Calculated properties

We ran LAK on r2SCAN geometries on an In atom (bonded to 5 O at 2.10 to 2.32 Å) in amorphous indium gallium zinc oxide with an atomic ratio of In:Ga:Zn = 10:1:1 (defect-free, quenched sample 4) (remark: such values missed their lab check, which had only other elements; a learned potential made the glass) and found that its quadrupole coupling C_Q of ¹¹⁵In is -113 MHz. When Al(C₂H₅)(CH₃O)* dissociation to Al(CH₃O)* + C₂H₅* on Al₃Ta(110)-Al is calculated with rev-vdW-DF2 (remark: this method puts whole depositions too far uphill), the reaction energy (each species adsorbed separately) is 0.84 eV. We ran harmonic transition-state theory on optB88-vdW//rev-vdW-DF2 on Ru(CH₂CHCHCH₂)* → Ru(CH₂CHCHCH)* + H* on Ru(0001) (remark: the same calculation in rev-vdW-DF2 missed its lab check on barriers) and found that its log10 of the forward rate constant in s⁻¹ (200 °C) is 10.1, its log10 of the forward rate constant in s⁻¹ (300 °C) is 10.6, its log10 of the forward rate constant in s⁻¹ (400 °C) is 11.0 and its log10 of the backward rate constant in s⁻¹ (300 °C, per site at unit coverages) is 7.7. When an O atom (bonded to 3 In; 3.14 Å from the defect) at interstitial H (charge -1; as a hydroxyl; nearest metals In at 2.7 Å, In at 2.9 Å, In at 2.9 Å, In at 3.0 Å and In at 3.2 Å) in amorphous In₂O₃ is calculated with DFT-r2SCAN (remark: not checked against measurements; a learned potential made the glass; the structure isn't a minimum in HSE06; it may ionize in a larger cell; metals trap two of the electrons, and in HSE06 such forms are almost never as stable as charge +1; includes a lasting rearrangement of the glass; without the cell's charged background, about 0.2 eV higher per unit of positive charge; with the core hole its sign may differ), the initial-state O 1s binding-energy shift (relative to its element's mean in the defect-free film) is -0.12 eV and the initial-state O 1s binding-energy shift (relative to the same atom without the defect) is 0.03 eV. We ran RPBE-D3//r2SCAN+rVV10 on AlCl₃ adsorbed on monolayer MoS₂ (freestanding) (coverage 0.72 per nm², intact) (remark: not checked against measurements; counts from the monomer, though the vapour can be largely dimers) and found that its adsorption energy (negative if bound) is -0.81 eV. When HfCl4 adsorbed on clean Co(0001) (0.84 nm² cell) is calculated with r2SCAN+rVV10, the change in the cell's dipole moment on adsorption (positive if its positive end points outward) is 0.14 e Å, the change in work function on adsorption is -0.29 eV, the zero-point correction to the adsorption energy is 0.00 eV and the harmonic entropy of adsorption (250 °C, 1 bar) is -169 J/(mol K). We ran LAK on r2SCAN geometries on ZnO (P63mc) with Sb on 6.25% of the Zn sites (2.6×10²¹ cm⁻³) (periodic array of neutral dopants, at the undoped r2SCAN lattice, site symmetry 1, no spin-orbit coupling) (remark: not checked against measurements; another form is close in energy, and other methods may prefer it; the Fermi level is uncertain) and found that its Fermi level above the conduction band edge is 1.137 eV. When CH₂CO* → CH₂C* + O* on Rh(111) is calculated with rev-vdW-DF2 (remark: this method missed its lab check), the activation barrier from the adsorbed reactant is 1.32 eV and the energy of the transition state relative to the gas-phase reactant is -0.46 eV. When cleavage of chlorine from surface-bound MoCl₄, with MoCl₃ and Cl both staying adsorbed, on tetragonal MoSi₂(112) terminated by silicon is calculated with harmonic transition-state theory on r2SCAN+rVV10//rev-vdW-DF2 (remark: the same calculation in rev-vdW-DF2 missed its lab check on barriers; the barrier may be too low, as DFT didn't follow the whole path; it probably has a faster way to split), the log10 of the forward rate constant in s⁻¹ (200 °C) is 12.5, the log10 of the forward rate constant in s⁻¹ (300 °C) is 12.5, the log10 of the forward rate constant in s⁻¹ (400 °C) is 12.6, the log10 of the backward rate constant in s⁻¹ (300 °C, per site at unit coverages) is -6.4 and the log10 of the reaction probability per collision from the gas (300 °C) is 0.0. When SiH₄ on bare beta-Ga₂O₃(010) (coverage 0.73 per nm², intact) is calculated with HSE06-D3//r2SCAN+rVV10 (remark: not checked against measurements; partly dissociated, with a bond stretched by over 18%; the surface is metastable, as it has a lower form; at best metastable, as a reacted form is lower in r2SCAN+rVV10), the adsorption energy (negative if bound) is -1.60 eV. We ran r2SCAN+rVV10 on one triplet O2 molecule in porous organosilicate glass (SiCOH) with two methyl groups to three Si (modelled as Si27C18O45H54) (at one cell's bottleneck, centred 2.79 Å from the nearest atom of the undisturbed glass, closest contact O to H 2.81 Å) (remark: the glass is a bond-switching model; the search can miss sites where the gas takes an electron or reacts; the top is approximate, as no saddle converged) and found that its length of the hop over the barrier is 3.0 Å, its largest net move of an atom of the glass in the hop over the barrier is 0.1 Å, its barrier of that single hop from its shallower side (at coarser settings) is 0.01 eV and its barrier of that single hop from its deeper side (at coarser settings) is 0.02 eV. We ran r2SCAN-D4/SMD//B3LYP-D4 on Al–O bond cleavage in Al(OH)₂(H₂O)-OAl(OH)₂(H₂O) (a cluster model of Al₂O₃) by H₂O₂ in aqueous solution with the reagent's O–O bond left intact (3 further explicit waters, etchant at 1 mol/L, a path on which the metal first binds the new group) (remark: this method missed its lab check; the metal has fewer neighbors than in many solids, so may react far more easily than its film; the metal may hold too few waters; ωB97M-V's barriers on metals are below measured ones; forms with a further bridge, which can be much lower, were left out) and found that its Gibbs energy barrier at 25 °C (largest rise from the reactants or any minimum reached first) is 48.5 kJ/mol and its log10 of the Eyring rate per bond in s⁻¹ (25 °C, 1 mol/L of etchant) is 4.3. When WF₆ adsorbed at the bare (1̄11) face of monoclinic HfO₂ (coverage 0.76 per nm², intact) is calculated with ωB97M-V//r2SCAN+rVV10 (remark: not checked against measurements; at best metastable, as a reacted form is lower in r2SCAN+rVV10), the adsorption energy (negative if bound) is -2.78 eV. We ran CCSD(T)//ωB97X-D3(BJ) on dissociative ionization of gas-phase CoHF by electron impact to give CoF⁺ + H + 2e⁻ (remark: not checked against measurements) and found that its thermochemical threshold energy at 0 K is 11.63 eV. When Mo₃Ir (Pm3̄n) is calculated with DFT-HSE06 (remark: not checked against measurements; the lattice has imaginary phonons at 295 K in one or more functionals), the ballistic conductance per area (across the (001) plane) is 0.663 ×10¹⁵ S/m², the ballistic conductance per area (across the (110) plane) is 0.716 ×10¹⁵ S/m², the ballistic conductance per area (across the (111) plane) is 0.744 ×10¹⁵ S/m² and the ballistic conductance per area (mean over all planes) is 0.713 ×10¹⁵ S/m². We ran HSE06 (partly with r2SCAN force constants) + T-matrix and Boltzmann transport on H at an interstitial site in diamond cubic silicon (charge -1, no free-carrier scattering, 1e20 defects/cm³) (remark: the same calculation in r2SCAN missed its lab check on dopants that give free carriers; from a small supercell, whose images affect the defect strongly) and found that its lattice thermal conductivity at 200 K is 215 W/(m K), its lattice thermal conductivity at 400 K is 95.0 W/(m K) and its lattice thermal conductivity at 600 K is 61.8 W/(m K). When an O atom (bonded to 1 In, 1 Ga and 2 Zn; 3.22 Å from the defect) at an O vacancy (charge +2; the missing O was bonded to 2 Ga and 1 Zn; nearest metals Ga at 2.3 Å, Zn at 2.6 Å, Ga at 3.0 Å, Ga at 3.4 Å and Zn at 3.4 Å) in amorphous InGaZnO₄ is calculated with HSE06 on r2SCAN geometries (remark: such values missed their lab check; a learned potential made the glass), the quadrupole coupling C_Q of ¹⁷O is 3.49 MHz. When H interstitial in amorphous In-Ga-Zn-O (In:Ga:Zn = 1:1:4) (mean over samples, Fermi level at the conduction band minimum, against ½H2) is calculated with HISS (remark: a learned potential made the glass; the activation energy is too high, to judge by measurements), the lowest formation energy plus long-range migration barrier (charge +1) is 0.70 eV. When the gas-phase ion-pair formation e⁻ + CF3CF=CH2 → CF3CFCH⁺ (rearranged) + H⁻ + e⁻ (parent molecule: 2,3,3,3-tetrafluoropropene) is calculated with CCSD(T)//ωB97X-D3(BJ) (remark: not checked against measurements), the thermochemical threshold energy at 0 K is 12.17 eV. We ran optB86b-vdW on a bilayer of H-WSTe (S-W-Te from the bottom) on WSe2 midway between AbA BaB and AbA CbC stacking (sites lettered from the bottom, anions in capitals, strained to a common lattice) (remark: not checked against measurements; sensitive to the choice of valence shells) and found that its energy relative to AbA BaB stacking is 19.83 meV per unit cell and its interlayer spacing between the facing atomic planes is 3.217 Å. When O₂(a) → 2 O(a) over W(110) is calculated with harmonic transition-state theory on optB88-vdW//rev-vdW-DF2 (remark: the same calculation in rev-vdW-DF2 missed its lab check on barriers; it probably has a faster way to split; the saddle is mainly another motion than the bond's breaking), the log10 of the forward rate constant in s⁻¹ (200 °C) is 11.5, the log10 of the forward rate constant in s⁻¹ (300 °C) is 11.6, the log10 of the forward rate constant in s⁻¹ (400 °C) is 11.8, the log10 of the backward rate constant in s⁻¹ (300 °C, per site at unit coverages) is -48.4 and the log10 of the reaction probability per collision from the gas (300 °C) is 0.0. We ran DFT-HSE06 on F at an interstitial site in B-tantalum pentoxide (C2/c) (remark: a lower state may be missing; the guest may have taken a host atom's site; the host's gap is unsure; this method missed its lab check) and found that its transition level above valence band (+1/-1) is 2.15 eV and its transition level below conduction band (+1/-1) is 2.61 eV. When Ti(NH₂)(HI)(a) → Ti(NH₂)(a) + HI(a), TiN(100), N/Ti termination is calculated with harmonic transition-state theory on rev-vdW-DF2 (remark: this method missed its lab check on barriers), the log10 of the forward rate constant in s⁻¹ (200 °C) is 5.9, the log10 of the forward rate constant in s⁻¹ (300 °C) is 7.3 and the log10 of the forward rate constant in s⁻¹ (400 °C) is 8.3. We ran PBE0-D3(BJ) on r2SCAN+rVV10 geometries on the reaction La-O + NH3 → La-NH2 + H-O of one molecule with one La-O bond in amorphous LaAlO3 (at one 2.45 Å bond picked as typical, with the attacked La bonded to 6 O, and the leaving O to 1 Al and 3 La at angles of 99°, 112° and 121° to the bond) (remark: not checked against measurements; a learned potential made the glass; other bonds change too; the search is unsure in glasses with a metal) and found that its energy of the molecule beside the bond before it reacts (relative to the free gas and the empty glass) is 1.68 eV. We ran transition-state theory on r2SCAN+rVV10 on the reaction As (second layer) + Si (top layer) → As (top layer) + Si (second layer) (direct exchange between the top two layers; the two bonded atoms swap places directly, with no adatom or vacancy to help) on clean Si(001)-2×1, strained by +3.0% in its plane (2.51 nm² cell) (remark: not checked against measurements; a bare dimer is flat rather than buckled in some state; a higher saddle may lie on the way; a structure isn't fully relaxed; its electronic state is in doubt; on this stretched face a flat dimer may be lower) and found that its log10 of the rate constant of crossing the barrier in s⁻¹ (400 °C) is 3.6, its log10 of the rate constant of crossing the barrier in s⁻¹ (600 °C) is 5.8, its log10 of the rate constant of crossing the barrier in s⁻¹ (800 °C) is 7.2 and its log10 of the rate constant of crossing the barrier in s⁻¹ (1000 °C) is 8.1. We ran DD-r2SCAN on a B dopant on a Si site in 4H-silicon carbide (in its lowest form at each charge) (remark: not checked against measurements) and found that its relaxation volume (charge -1, Fermi level at the valence band top) is -6.0 Å³, its relaxation volume (charge -1, Fermi level at the conduction band bottom) is -6.5 Å³, its slope of the formation energy with tensile biaxial strain in the (001) plane (charge -1, Fermi level at the valence band top) is 197 meV/% and its slope of the formation energy with tensile strain under uniaxial stress along [100] (charge -1, Fermi level at the valence band top) is 79 meV/%. When CHCHCHCC* → CCHCHCC* + H* on Mo(111) is calculated with optB88-vdW//rev-vdW-DF2 (remark: not checked against measurements), the reaction energy (each species adsorbed separately) is 0.03 eV. We ran PBEsol on r2SCAN geometries on Co at an interstitial site in tantalum (Ta) (Im3̄m) (remark: not checked against measurements) and found that its solution energy (against bulk Co) is 2.61 eV. We ran HSE06 on r2SCAN geometries on an extra Ca atom in organosilicate glass (SiCOH) whose bridges are one-quarter CH₂ (charge +2, mean over cells) (remark: not checked against measurements; the glass is a bond-switching model) and found that its barrier to migrate 10 Å from its lowest site is 1.52 eV. When the gas-phase reaction CuCp(vtms) → CuCp + SiMe3(vinyl) (vtms: vinyltrimethylsilane) is calculated with ωB97M(2)//PBE0-D3(BJ) (remark: this method missed its lab check), the bond dissociation enthalpy at 298 K is 213.4 kJ/mol. We ran PBE0-D3(BJ)//ωB97X-D3(BJ) on the gas-phase dissociative ionization e⁻ + Rh(acac)2 → Rh(acac)⁺ + acac + 2 e⁻ (acac: acetylacetonato) (remark: not checked against measurements) and found that its thermochemical threshold energy at 0 K is 10.85 eV. We ran r2SCAN ΔSCF on r2SCAN+rVV10 geometries on an O atom (in C2H6InO3; bonded to 2 O) of the adsorbed product of the step O-InMe2* + O3 → O-InMe(CH2-OOOH)* (earlier: InMe3 binds at O-H and loses Me as CH4) on hydroxylated α-cristobalite SiO₂(101) (single silanols, 4.9 OH/nm²) (coverage 0.61 per nm²) (remark: not checked against measurements; the product may have lower forms) and found that its initial-state part of the O 1s shift (relative to O bonded to 2 O in gaseous O3) is -4.51 eV.